Simulation summary

NdVO3 in P-1 | r2SCAN+U | B/G: 2.16 | longitudinal wave velocity: 6.65 km s⁻¹ | transverse acoustic velocity: 3.56 km s⁻¹ | v$_m$: 3.97 km s⁻¹ | Debye temperature T$_D$: 518 K | κ$_L$,min: 1.5 W/(m K)
Ba7Sc6Al2O19 in P63/mmc | HSE | calculated band gap E$_g$: 3.82 eV